a shorted capacitor of tetragonal (P4mm) BaTiO3 (001) between Pt(001) electrodes, 17 cation planes thick, ending in BaO, fcc Pt strained to fit the film, abrupt single-domain model, with Sr in place of all the outermost cations at its top interface, polarized toward the top interface, at the interface that the polarization points away from by r2SCAN+rVV10 (remark: not checked against measurements) -> O(film)–Pt(electrode) contacts per unit interface area 6.4 per nm², minimum distance between O in the film and Pt in the electrode 2.11 Å, average O(film)–Pt(electrode) contact distance 2.11 Å, Ba(film)–Pt(electrode) contacts per unit interface area 31.8 per nm², minimum distance between Ba in the film and Pt in the electrode 2.88 Å, average Ba(film)–Pt(electrode) contact distance 3.54 Å